r²SCAN predicts that AuSnSb [R3m] has a total magnetic moment per atom of 0.00 μB per atom.

r²SCAN predicts that LiMnSe2 [P-6m2] has an E_form of -0.89 eV/atom.

r²SCAN gives Na2AgAs [Cmcm] an optical dielectric constant calculated with r2SCAN of 9.65.

r²SCAN gives LaPtPb [P-62m] a logarithmic average phonon frequency ω_log in r2SCAN of 8.3 meV and a λ⟨ω²⟩ of 31 meV².

r²SCAN gives antiperovskite Cr3GaN [Pm-3m] (non-spin-polarized) a calculated density of 7.29 g/cm3, a cohesion energy of 3.73 eV/atom and a N(EF) of 0.991 per eV per atom.

r²SCAN predicts that KSnAsS [P3m1] has a calculated E_gap of 0.45 eV.

r²SCAN predicts that CsNaV2O6 [C2/c] has an E_form of -2.52 eV/atom.

r²SCAN gives Mg2TeO4F2 [C2/m] a total magnetic moment per atom of 0.00 μB per atom.

r²SCAN predicts that TiGeO3 [R-3] has a calculated E_gap of 1.28 eV.

r²SCAN predicts that CsAu2Zn [R-3m] has a calculated density of 8.29 g/cm3, a formation energy with respect to competing phases of 49 meV/atom, a cohesion energy of 2.54 eV/atom and a N(EF) of 0.27 per eV per atom.

HSE gives Th2PON [Amm2] a volume of 20.0 A^3/atom.

r2SCAN+rVV10 gives Ba2ZrTiS6 [P2_1/c] a calculated E_gap of 0.71 eV.

r2SCAN with independent particles and HSE06's gap, at long wavelengths gives RbAuS [Cmcm] (gap: HSE06, wavelength: 589, thickness: 500) an independent-particle refractive index in the long-wavelength limit of 2.15 and an independent-particle birefringence Δn in the long-wavelength limit of 0.378.

r²SCAN predicts that theta-CuGa2 has a total magnetic moment per atom of 0.00 μB per atom.

r²SCAN gives BaTeO3 [Pna2_1] an effective mass of electrons of 1.00 m0.

r²SCAN predicts that ScTaN2 [P6_3/mmc] has a width of the energy window where the principal components of Re ε differ in sign of 0.00 eV, a CIELAB chroma C*ab of 5, a L* of 76, an a* (+ red, − green) of 1, a b* (yellowness/blueness) of -5 and a solar absorptivity of a planar surface of 54 %.